DFT results

formula & space group & case & method & net magnetic moment [μB per atom] \\
\hline
Cd3MnS2Se2 & C2/m & - & DFT-PBEsol & 0.6 \\
As$_2$Co$_2$La (101) surface & I4/mmm, #139 & film thickness 3.7 Å & optB86b-vdW & 0.2 \\